First-principles data

bare Ru(0001), N atom (bonded to 2 C and Mo) of intact adsorbed Mo(NtBu)2(NMe2)2, coverage 0.63 per nm²
functional: RPBE ΔSCF on r2SCAN+rVV10 geometries
remark: its lab check passed, but had no case like this; partly dissociated, with a bond stretched by over 18%
N 1s core-level binding energy (CLBE, Fermi-level reference, aligned to one measured peak): 397.79 eV

amorphous Al2O3 surface at a coverage of 7.2 OH per nm², N atom (bonded to 2 C and Zr) of intact adsorbed ZrCp(NMe2)3, coverage 0.45 per nm²
functional: r2SCAN ΔSCF on r2SCAN+rVV10 geometries
remark: its lab check passed, but had no case like this; one small patch, and a learned potential made the glass; the surface is metastable, as it has a lower form; at best metastable, as a reacted form is lower; a bond of the surface opens
N 1s binding energy (referenced to the vacuum level of the adsorbate-free surface, calibrated to one measured line): 403.47 eV

NH2/H-terminated GaN(10-10) (one NH2 on each top-layer Ga, one H on each top-layer N), surface N atom (bonded to 2 H and Ga, and to Ga of the adsorbate; donating an H bond to N; level with the adsorbate-free surface's top heavy atom) beside the adsorbed product of the step N-H* + GaMe3 → N-GaMe2* + CH4, coverage 1.01 per nm²
functional: HSE06 ΔSCF on r2SCAN+rVV10 geometries
remark: its lab check passed, but had no case like this; the product may have lower forms
N 1s binding energy (referenced to the vacuum level of the adsorbate-free surface, calibrated to one measured line): 402.84 eV
ΔBE(N 1s) vs. the substrate peak: 1.66 eV

bare (0001) face of beta-Si3N4, N atom (in C10H29N5Ta; bonded to 2 C and Ta, and to Si of the surface; N-C 1.48 to 1.49 Å, N-Ta 2.58 Å, N-surface Si 1.80 Å) of reacted Ta(NMe2)5 (split into C8H23N4Ta (on N and Si), H (on N) and C2H6N (on Si)), coverage 0.67 per nm²
functional: PBEsol ΔSCF on r2SCAN+rVV10 geometries
remark: its lab check passed, but had no case like this; the surface is metastable, as it has a lower form; other products may be lower
N 1s binding energy (referenced to the vacuum level of the adsorbate-free surface, calibrated to one measured line): 405.00 eV
ΔBE(N 1s) vs. the substrate peak: 2.19 eV

clean m-ZrO2(-111), N atom (bonded to H, C and Si, and to Zr of the surface; donating an H bond to O) of intact adsorbed SiH2(NHtBu)2, coverage 0.75 per nm²
functional: HSE06 ΔSCF on r2SCAN+rVV10 geometries
remark: its lab check passed, but had no case like this
N 1s binding energy (referenced to the vacuum level of the adsorbate-free surface, calibrated to one measured line): 403.22 eV

hydroxylated monoclinic HfO2 (-111) facet with 2.3 terminal OH and 2.3 μ-OH groups per nm², N atom (bonded to 2 C and Sn; N-C 1.44 to 1.45 Å, N-Sn 2.07 Å) of intact adsorbed Sn(NMe2)4, coverage 0.76 per nm²
functional: r2SCAN ΔSCF on r2SCAN+rVV10 geometries
remark: its lab check passed, but had no case like this; at best metastable, as a reacted form is lower
N 1s binding energy (referenced to the vacuum level of the adsorbate-free surface, calibrated to one measured line): 402.80 eV

amorphous SiO2 sandwiched between TiN(001) electrodes with 1.7 additional O atoms/nm², N atom (bonded to 1 Si at 1.72 Å and 5 Ti at 2.16 to 2.66 Å; 3.0 Å from the defect's centre; 0.5 Å outside the electrode's outer plane) at an N vacancy (in the electrode's outer plane) in a stack
functional: PBEsol ΔSCF on r2SCAN geometries
remark: atoms' shifts narrowly missed their lab check; one small model of the interface
N 1s XPS peak position in binding energy (EF = 0, calibrated to one measured peak): 397.72 eV
N 1s XPS peak shift on the binding-energy scale, measured from the mean position inside the defect-free electrode: 0.28 eV
nitrogen 1s chemical shift excluding final-state screening, referred to the average photoemission line inside the electrode when the defect is not present: -0.04 eV
total minus initial-state N 1s core-level shift, both measured from the mean line inside the electrode in the defect-free model: 0.32 eV

clean (111) surface of iridium, N atom (bonded to 2 C and Al) of intact adsorbed Al(NMe2)3, coverage 0.98 per nm²
functional: RPBE ΔSCF on r2SCAN+rVV10 geometries
remark: its lab check passed, but had no case like this
N 1s core-level binding energy (CLBE, Fermi-level reference, aligned to one measured peak): 397.11 eV